According to PBE0-D3(BJ)//ωB97X-D3(BJ), the HOCH2CH2O + H⁺ + 2e⁻ channel in the electron ionization of gas-phase HOCH2CH2OH (parent molecule: ethylene glycol) has a thermodynamic threshold (T = 0 K) of 17.86 eV. At the r²SCAN-D4//ωB97X-D3(BJ) level, dissociative electron attachment to gas-phase S2Cl2 yielding SSCl⁻ + Cl (parent molecule: disulfur dichloride) (remark: not checked against measurements; a ground state's spin is unsure) shows a thermodynamic threshold (T = 0 K) of 0.01 eV. At the B2GP-PLYP-D3(BJ)//ωB97X-D3(BJ) level, the TaOBr + O⁺ + 2e⁻ channel in the electron ionization of gas-phase TaO2Br (remark: not checked against measurements; a ground state's spin is unsure) shows a thermodynamic threshold (T = 0 K) of 20.76 eV. At the PBE0-D3(BJ)//ωB97X-D3(BJ) level, the gas-phase dissociative ionization e⁻ + CrO2HEt → CrO2Et⁺ + H + 2 e⁻ (remark: not checked against measurements) shows a thermodynamic threshold (T = 0 K) of 11.17 eV. According to PBE0-D3(BJ)//ωB97X-D3(BJ), the gas-phase dissociative ionization e⁻ + FeOBr2 → FeBr2⁺ + O + 2 e⁻ (remark: not checked against measurements; the double hybrid and the other functionals disagree) has a thermodynamic threshold (T = 0 K) of 11.87 eV. At the r²SCAN-D4//ωB97X-D3(BJ) level, RuCl4⁺ formation from gas-phase RuOCl4 (e⁻ + RuOCl4 → RuCl4⁺ + O + 2e⁻) (remark: not checked against measurements) shows a thermodynamic threshold (T = 0 K) of 12.85 eV. According to CCSD(T)//ωB97X-D3(BJ), the gas-phase ion-pair dissociation e⁻ + AsHBr2 → AsBr2⁺ + H⁻ + e⁻ (remark: not checked against measurements) has a thermodynamic threshold (T = 0 K) of 10.42 eV. At the ωB97M-V//ωB97X-D3(BJ) level, the gas-phase ion-pair formation e⁻ + SiMe2(OSiH3) → SiMe2⁺ + SiH3O⁻ + e⁻ (remark: not checked against measurements) shows a thermodynamic threshold (T = 0 K) of 8.97 eV. At the PBE0-D3(BJ)//ωB97X-D3(BJ) level, the Al⁺ + CF3 + 2e⁻ product channel in the electron ionization of gas-phase Al(CF3) (remark: not checked against measurements) shows a thermodynamic threshold (T = 0 K) of 8.94 eV. According to CCSD(T)//ωB97X-D3(BJ), the gas-phase dissociative ionization e⁻ + TaMeCl → TaCl + CH3⁺ + 2 e⁻ (remark: not checked against measurements; includes a large, rough spin-orbit shift; a ground state's spin is unsure) has a thermodynamic threshold (T = 0 K) of 12.68 eV. According to PBE0-D3(BJ)//ωB97X-D3(BJ), the gas-phase dissociative ionization e⁻ + Co(EtCp)H → Co(EtCp)⁺ + H + 2 e⁻ (remark: not checked against measurements) has a thermodynamic threshold (T = 0 K) of 9.40 eV. At the ωB97M-V//ωB97X-D3(BJ) level, the gas-phase dissociative electron attachment e⁻ + AlMe2(SiCl3) → AlMe2⁻ + SiCl3 (remark: not checked against measurements) shows a thermodynamic threshold (T = 0 K) of 2.35 eV.